the study of doping limits (r2SCAN+rVV10, against HSE06's band edges) run on zinc telluride (ZnTe) finished: n-type doping limit below the conduction band minimum = 0.52 eV, p-type Fermi-level pinning energy above the valence-band maximum = -0.61 eV
the study of doping limits (r2SCAN+rVV10, against HSE06's band edges) run on stannite GaZn2CuSe4 finished: n-type doping limit below the conduction band minimum = 0.65 eV, p-type Fermi-level pinning energy above the valence-band maximum = 0.23 eV, lower of the two doping limits, each measured into the gap from its band edge = 0.23 eV
the study of doping limits (r2SCAN, against HSE06's band edges) run on Ga2Sn2S5 in Pna21 finished: n-type doping limit below the conduction band minimum = 0.75 eV, p-type Fermi-level pinning energy above the valence-band maximum = 0.27 eV
the study of doping limits (r2SCAN, against HSE06's band edges) run on Be4CdTe5 in I-4m2 finished: n-type doping limit below the conduction band minimum = 1.03 eV, p-type Fermi-level pinning energy above the valence-band maximum = -0.78 eV